Computed values

crystal  system  functional  remark  average high-frequency dielectric constant ε∞
tetragonal (P42/nmc) HfO₂ co-doped with Al on 12.5% and Si on 6.25% of the cation sites, with compensating vacancies on 3.12% of the O sites  cell and ions relaxed to zero stress, single Hf₂₆Al₄Si₂O₆₂ SQS cell  r²SCAN  not checked against measurements; the tetragonal cell is distorted, and is tetragonal only on average  4.36
polar orthorhombic (Pca21) ZrO₂ with Al on 12.5% of the cation sites and Ta on 12.5% of the cation sites  cell and ions relaxed to zero stress, single Zr₂₄Al₄Ta₄O₆₄ SQS cell  r2SCAN+rVV10  not checked against measurements  4.90
polar o-ZrO₂ with 12.5% of the cations replaced by La, placed by filling adjacent cation planes normal to its b axis in turn, and 3.12% of the O sites vacant for compensation  no external stress, supercell composition Zr₂₈La₄O₆₂  GGA-PBEsol  not checked against measurements  5.39
monoclinic P21/c HfO₂ co-doped with La (12.5%) and W (6.25%) on the cation sublattice  cell and ions relaxed to zero stress, single Hf₂₆La₄W₂O₆₄ SQS cell  GGA-PBEsol  not checked against measurements; the monoclinic phase is strongly distorted  5.04
tetragonal (P42/nmc) ZrO2 with Lu on 6.25% of the cation sites and Nb on 6.25% of the cation sites  stress-free, one quasi-random Zr28Lu2Nb2O64 cell  GGA-PBEsol  not checked against measurements  5.60
polar orthorhombic (Pca21) ZrO₂ with Y on 6.25% of the cation sites and Ta on 6.25% of the cation sites  cell and ions relaxed to zero stress, single Zr₂₈Y₂Ta₂O₆₄ SQS cell  GGA-PBEsol  not checked against measurements  5.50
polar orthorhombic (Pca21) ZrO₂ with In on 12.5% of the cation sites and Nb on 12.5% of the cation sites  cell and ions relaxed to zero stress, single Zr₂₄In₄Nb₄O₆₄ SQS cell  r2SCAN+rVV10  not checked against measurements  5.18
tetragonal HfO₂ in P42/nmc with non-compensating O vacancies at 1.56% of the O sites  clamping: polar-phase (111) plane at 0% biaxial strain, orientation: lowest in energy for this phase, cell: Hf₃₂O₆₃  r²SCAN  not checked against measurements  4.88
Ti-doped monoclinic Hf₀.₅Zr₀.₅O₂ (P21/c) with 25% of cation sites substituted  cell and ions relaxed to zero stress, single Hf₁₂Zr₁₂Ti₈O₆₄ SQS cell  GGA-PBEsol  not checked against measurements  5.65
monoclinic Hf₀.₅Zr₀.₅O₂ of space group P21/c doped with La (3.12% of cation sites) and Al (3.12% of cation sites), compensated by vacancies on 1.56% of O sites  cell and ions relaxed to zero stress, single Hf₁₅Zr₁₅LaAlO₆₃ SQS cell  HSE  not checked against measurements  4.34
monoclinic HfO₂ of space group P21/c doped with Al (6.25% of cation sites) and Sc (6.25% of cation sites), compensated by vacancies on 3.12% of O sites  cell and ions relaxed to zero stress, single Hf₂₈Al₂Sc₂O₆₂ SQS cell  DFT-LDA  not checked against measurements  4.84
Pca2₁ Hf₀.₅Zr₀.₅O₂ with 6.25% Ho on cation sites, compensated by vacancies on 1.56% of O sites  cell and ions relaxed to zero stress, single Hf₁₅Zr₁₅Ho₂O₆₃ SQS cell  r2SCAN+rVV10  not checked against measurements  4.83